amorphous Si3N4 with 4.3 NH2 and 4.3 NH per nm², etch step (*N)SiF3 + HF(g) + H2O(g) → *NH + H2O(g) + SiF4(g) (HF breaking the last Si-N back bond, with H2O as the proton's relay; once the site has reacted with 2 HF; the site also has a dative bond to *NH2), at the Si that starts bonded to F at 1.61, F at 1.61, F at 1.63, N at 1.72 and N at 2.15 Å, whose 1.72 Å bond breaks, 1.16 nm² cell / HSE06-D3(BJ)//r2SCAN+rVV10 (remark: not checked against measurements; one patch of a glass that a learned potential made; one site of one small amorphous model; the surface is metastable, as it has a lower form) / co-adsorption energy of both molecules before reaction (negative if bound): -1.28 eV